First-principles data

Within DFT-PBEsol, gamma-Ge3N4 (Fd-3m) is found to have a mass per unit volume of 6.484 g/cm3, a mean nearest-neighbor separation of 1.930 Å, an a-axis length of 8.248 Å and a mean bond length at the Ge site for 4-fold coordination of 1.965 Å. When it is measured, the density is 6.57 g/cm³ (γ, spinel) and a = 8.213 Å (γ, spinel).